## NiAs-type BiRh
DFT-r2SCAN results
average partial charge on rhodium by Bader partitioning: -0.46 e
average partial charge on bismuth by Bader partitioning: 0.46 e

## AcBr₆In₂Rb in R3
r2SCAN+rVV10 results
average partial charge on rubidium by Bader partitioning: 0.85 e
average partial charge on indium by Bader partitioning: 0.73 e
average partial charge on actinium by Bader partitioning: 2.16 e
average partial charge on bromine by Bader partitioning: -0.74 e

## Cl₆CrKLi in C2
r2SCAN+U+rVV10 results
average partial charge on potassium by Bader partitioning: 0.88 e
average partial charge on lithium by Bader partitioning: 0.91 e
average partial charge on chromium by Bader partitioning: 1.76 e
average partial charge on chlorine by Bader partitioning: -0.59 e

## AlAu₂InSe₄ in I-4
r2SCAN+rVV10 results
average partial charge on gold by Bader partitioning: 0.04 e
average partial charge on indium by Bader partitioning: 1.14 e
average partial charge on aluminum by Bader partitioning: 2.19 e
average partial charge on selenium by Bader partitioning: -0.85 e

## MnCu5Al2 in P4/mmm
DFT-r2SCAN results
average partial charge on manganese by Bader partitioning: 0.54 e
average partial charge on copper by Bader partitioning: -0.71 e
average partial charge on aluminum by Bader partitioning: 1.50 e

## BiFRb₄ in Cmcm
r2SCAN+rVV10 results
average partial charge on rubidium by Bader partitioning: 0.72 e
average partial charge on bismuth by Bader partitioning: -1.98 e
average partial charge on fluorine by Bader partitioning: -0.89 e

## BaPu₂Se₄ in Cmcm
r2SCAN+rVV10 results
average partial charge on barium by Bader partitioning: 1.46 e
average partial charge on plutonium by Bader partitioning: 1.73 e
average partial charge on selenium by Bader partitioning: -1.23 e

## PtInGe in C2/m
DFT-r2SCAN results
average partial charge on platinum by Bader partitioning: -1.12 e
average partial charge on indium by Bader partitioning: 0.69 e
average partial charge on germanium by Bader partitioning: 0.43 e

## AgRbSe₄ in P2₁2₁2₁
r2SCAN+rVV10 results
average partial charge on rubidium by Bader partitioning: 0.82 e
average partial charge on silver by Bader partitioning: 0.27 e
average partial charge on selenium by Bader partitioning: -0.27 e

## AuHf₂Rh₅ in Pbam
DFT-r2SCAN results
average partial charge on hafnium by Bader partitioning: 1.81 e
average partial charge on rhodium by Bader partitioning: -0.57 e
average partial charge on gold by Bader partitioning: -0.77 e

## CLa₈NiRh₂ in P2/m
DFT-r2SCAN results
average partial charge on lanthanum by Bader partitioning: 0.96 e
average partial charge on nickel by Bader partitioning: -1.78 e
average partial charge on rhodium by Bader partitioning: -1.94 e
average partial charge on carbon by Bader partitioning: -2.06 e

## Au₂GaSn₈ in C2/m
DFT-r2SCAN results
average partial charge on gold by Bader partitioning: -0.95 e
average partial charge on gallium by Bader partitioning: -0.16 e
average partial charge on tin by Bader partitioning: 0.26 e